Computed values

crystal; system; functional; remark; initial-state O 1s binding-energy shift (relative to its element's mean in the defect-free film) [eV]; initial-state O 1s binding-energy shift (relative to the same atom without the defect) [eV]
amorphous InGaZnO₄ quenched at 270 K/ps; "O atom (bonded to 2 Ga and 1 Zn; 3.47 Å from the defect) at an O vacancy (charge 0; the missing O was bonded to 2 In, 1 Ga and 1 Zn; nearest metals Ga at 1.6 Å, In at 1.9 Å, Zn at 2.0 Å, In at 2.3 Å and In at 3.6 Å)"; DFT-r2SCAN; "not checked against measurements; a learned potential made the glass; with the core hole its sign may differ"; 0.37; 0.09